Calculated properties

| Crystal | Symmetry | Method | Remark | Result |
|---|---|---|---|---|
| C14 Mn2Nb | - | r²SCAN | - | highest magnetic moment on any atom 2.98 Bohr magnetons; volume magnetization μ_0M 0.00 T; magnitude of the spin polarization at the Fermi level 0.00 % |
| MnCoGa | P-3m1 | r²SCAN | - | highest magnetic moment on any atom 3.54 Bohr magnetons; volume magnetization μ_0M 0.00 T; magnitude of the spin polarization at the Fermi level 0.00 %; lowest energy among non-FM spin configurations, referenced to FM -25 meV per magnetic atom |
| Tl3Sr5 | I4/mcm | r²SCAN | - | highest magnetic moment on any atom 0.20 Bohr magnetons; volume magnetization μ_0M 0.00 T; magnitude of the spin polarization at the Fermi level 0.00 %; lowest energy among non-FM spin configurations, referenced to FM -16 meV per magnetic atom |
| CoV5 | Cmmm | r²SCAN | - | highest magnetic moment on any atom 1.20 Bohr magnetons; volume magnetization μ_0M 0.04 T; magnitude of the spin polarization at the Fermi level 27 %; lowest energy among non-FM spin configurations, referenced to FM 30 meV per magnetic atom |
| TlFeF6 | R-3 | HSE06 | - | highest magnetic moment on any atom 4.13 Bohr magnetons; volume magnetization μ_0M 0.00 T; lowest energy among non-FM spin configurations, referenced to FM -10 meV per magnetic atom |
| Hg3Cd8TaSe12 | P1 | r2SCAN+rVV10 | - | highest magnetic moment on any atom 0.96 Bohr magnetons; volume magnetization μ_0M 0.00 T; magnitude of the spin polarization at the Fermi level 0.00 %; lowest energy among non-FM spin configurations, referenced to FM -5 meV per magnetic atom |
| Mn5Fe2 | C2/m | r²SCAN | the magnetic order is undecided | highest magnetic moment on any atom 3.59 Bohr magnetons; volume magnetization μ_0M 0.00 T; magnitude of the spin polarization at the Fermi level 0.00 %; lowest energy among non-FM spin configurations, referenced to FM -146 meV per magnetic atom |
| La2BaO2 | I4/mmm | r²SCAN | - | highest magnetic moment on any atom 0.24 Bohr magnetons; volume magnetization μ_0M 0.00 T; magnitude of the spin polarization at the Fermi level 0.00 %; lowest energy among non-FM spin configurations, referenced to FM -7 meV per magnetic atom |
| CeAuSb | P63/mmc | r²SCAN | the magnetic order is undecided | highest magnetic moment on any atom 1.10 Bohr magnetons; volume magnetization μ_0M 0.00 T; magnitude of the spin polarization at the Fermi level 0.00 % |
| AlGaNiO4 | Imma | r²SCAN | - | highest magnetic moment on any atom 1.63 Bohr magnetons; volume magnetization μ_0M 0.00 T; lowest energy among non-FM spin configurations, referenced to FM -12 meV per magnetic atom |
| Mg14FeSnSi8O32 | P-1 | r2SCAN+U | the magnetic order is undecided | highest magnetic moment on any atom 3.50 Bohr magnetons; volume magnetization μ_0M 0.08 T; lowest energy among non-FM spin configurations, referenced to FM 0.0 meV per magnetic atom |
| ZrFe3Ge2 | Pnma | r²SCAN | the magnetic order is undecided | highest magnetic moment on any atom 2.78 Bohr magnetons; volume magnetization μ_0M 0.00 T; magnitude of the spin polarization at the Fermi level 0.00 %; lowest energy among non-FM spin configurations, referenced to FM -3 meV per magnetic atom |
| NiTh | Pnma | r²SCAN | - | highest magnetic moment on any atom 0.05 Bohr magnetons; volume magnetization μ_0M 0.03 T; magnitude of the spin polarization at the Fermi level 9 % |
| Pd6GdNaO8 | Pm-3 | r²SCAN | the magnetic order is undecided | highest magnetic moment on any atom 6.89 Bohr magnetons; volume magnetization μ_0M 0.43 T; magnitude of the spin polarization at the Fermi level 1 %; lowest energy among non-FM spin configurations, referenced to FM -1 meV per magnetic atom |
| CaMnSi2O6 | C2/c | HSE06 | - | highest magnetic moment on any atom 4.24 Bohr magnetons; volume magnetization μ_0M 0.00 T; lowest energy among non-FM spin configurations, referenced to FM -11 meV per magnetic atom |
| Pd5Rh6 | P-1 | r²SCAN | the magnetic order is undecided | highest magnetic moment on any atom 0.42 Bohr magnetons; volume magnetization μ_0M 0.21 T; magnitude of the spin polarization at the Fermi level 14 %; lowest energy among non-FM spin configurations, referenced to FM 1 meV per magnetic atom |